| formula | space group | method | result |
|---|---|---|---|
| Eu3SbO7 | Cmcm | HSE | computed smallest direct gap 2.83 eV |
| Li2(N2H4)(BH4)2 | P212121 | HSE | computed smallest direct gap 7.76 eV; computed fundamental gap including spin–orbit effects 7.74 eV |
| Sr3MgOs2O9 | P-3m1 | HSE | computed smallest direct gap 2.51 eV |
| NaLiNpF6 | P-31c | HSE | computed smallest direct gap 4.21 eV |